- Ba4MgRe2O12 [R3m]: DFT (r2SCAN) electric field gradient Vzz at Mg 0.12 ×10²¹ V/m², EFG asymmetry (Mg) 0.00, Mg NQCC (absolute value) 0.575 MHz, maximum magnesium nuclear quadrupole resonance (NQR) frequency 0.173 MHz
- NiIr2Cu [P4mm]: DFT (r2SCAN) site-projected magnetic moment of Ni 0.48 μB